MgZn2CdO4 in Pmmm, #47; MS-B86bl (remark: doubtful: the cell and its end members may not have kept one structure); ΔE_mix vs. Pmmm MgCd3O4 and Pmmm MgZn3O4 35.08 meV atom⁻¹